| formula | symmetry | system | theory | remark | surface energy per unit area [J m⁻²] | measured |
|---|---|---|---|---|---|---|
| GaAl$_{2}$P$_{2}$As | P3m1, #156 | (11$\bar{2}$0) face, 3.9 Å film | PBE | doubtful: it includes the strain energy of another functional's geometry | 0.65 | - |
| GeSiO$_{4}$ | P2$_{1}$/c, #14 | (010) face, 8.7 Å film | MACE-MPA-0 (machine-learned potential) | - | 0.95 | - |
| LaCoAl4 | Pmma | (001) surface, 20.8 Å film | PBE | doubtful: it includes the strain energy of another functional's geometry | 1.08 | - |
| Co2Al5 | C2/m | (100) surface, 12.6 Å film | WC | doubtful: it includes the strain energy of another functional's geometry | 1.81 | - |
| InGa2Al2Sb5 | R3m | (11-20) surface, 4.5 Å film | MACE-MPA-0+D3(BJ) (machine-learned potential) | - | 0.58 | - |
| TaP (tantalum monophosphide) | P$\bar{6}$m2, #187 | (11$\bar{2}$0) face, 11.5 Å film | PET-OMAD-S (machine-learned potential) | - | 2.59 | - |
| ZrGeO$_{4}$ (zirconium orthogermanate) | Cmmm, #65 | (100) face, 13.1 Å film | PBE | doubtful: it includes the strain energy of another functional's geometry | 0.68 | - |
| PbCdTe$_{2}$ | R$\bar{3}$m, #166 | (10$\bar{1}$0) face, 6.5 Å film | PBE | - | 0.20 | - |
| CuBi$_{2}$ | I4/mcm, #140 | (101) face, 4.4 Å film | PBE | doubtful: it includes the strain energy of another functional's geometry | 0.28 | - |
| RuFe | Pm$\bar{3}$m, #221 | (110) face, 6.3 Å film | PBE | - | 2.34 | - |
| AlSb | F-43m | (110) surface, 6.5 Å film | PBEsol+D3 | - | 0.80 | - |
| CaPbTe2 | R-3m | (11-20) surface, 6.8 Å film | PBEsol | - | 0.62 | - |
| PdNiSi$_{2}$ | P2$_{1}$/m, #11 | (001) face, 5.8 Å film | MACE-MPA-0 (machine-learned potential) | - | 1.49 | - |
| Sc2GaN3 | Immm | (010) surface, 4.5 Å film | PET-OMAD-S (machine-learned potential) | - | 0.97 | - |
| GeSi2C2Sn | Imm2 | (100) surface, 9.3 Å film | PBEsol | - | 1.68 | - |
| LiAlSi | P4/nmm, #129 | (001) face, 13.2 Å film | rev-vdW-DF2 | doubtful: it includes the strain energy of another functional's geometry | 0.55 | - |
| Sc$_{2}$S$_{3}$ (discandium trisulfide) | C2/m, #12 | (010) face, 5.5 Å film | PBEsol | - | 0.66 | - |
| AuIn | P4/mmm, #123 | (110) face, 10.4 Å film | PET-OMAD-S (machine-learned potential) | - | 0.46 | - |
| NiAl$_{3}$ (nickel trialuminide) | R$\bar{3}$m, #166 | (11$\bar{2}$0) face, 4.2 Å film | vdW-DF-cx | doubtful: it includes the strain energy of another functional's geometry | 1.65 | - |
| IrPt | Pmmn, #59 | (010) face, 5.8 Å film | PBE | doubtful: it includes the strain energy of another functional's geometry | 2.32 | - |
| 3C-metallic silver | - | (001) face, 4.0 Å film | EAM (force field) | - | 1.00 | Ag (Fm-3m): mean surface energy = 1.086 J/m² |
| YSc$_{2}$In$_{2}$N$_{5}$ | Imm2, #44 | (010) face, 9.2 Å film | PW91 | doubtful: it includes the strain energy of another functional's geometry | 0.84 | - |
| zinc-blende indium monoantimonide | F$\bar{4}$3m, #216 | (110) face, 11.7 Å film | r2SCAN | doubtful: it includes the strain energy of another functional's geometry | 0.45 | - |
| CrNbO$_{4}$ (chromium orthoniobate) | I$\bar{4}$m2, #119 | (100) face, 3.9 Å film | PBEsol | - | 0.68 | - |